Computed values

Compound, Symmetry, Method, Result
Na₃Gd(CO₃)₃, "Ama2, no. 40", r²SCAN, 11 component of the elastic stiffness tensor in Voigt notation 149 GPa; 12 component of the elastic stiffness tensor in Voigt notation 38.5 GPa; 13 component of the elastic stiffness tensor in Voigt notation 48.9 GPa; 22 component of the elastic stiffness tensor in Voigt notation 139 GPa; 23 component of the elastic stiffness tensor in Voigt notation 47.4 GPa; 33 component of the elastic stiffness tensor in Voigt notation 80.3 GPa
RbTlSnSe₃, "C2/m, no. 12", r2SCAN+rVV10, principal EFG component V_zz at the Rb site 2.66 ×10²¹ V/m²; (V_xx − V_yy)/V_zz at the Rb site 0.08; Rb quadrupolar coupling magnitude 8.57 MHz; position of the highest-frequency peak in the rubidium NQR spectrum 4.29 MHz; principal EFG component V_zz at the Tl site -10.3 ×10²¹ V/m²; (V_xx − V_yy)/V_zz at the Tl site 0.71